DFT results

| crystal | symmetry | case | method | result |
|---|---|---|---|---|
| Pb2Ti3O8 | C2/m | - | G0W0 with spin-orbit coupling | theoretical VBM–CBM gap 3.25 eV |
| Ir32In15B32P | C2/m | (021) surface plane | r2SCAN | E_surf 1.54 J/m^2 |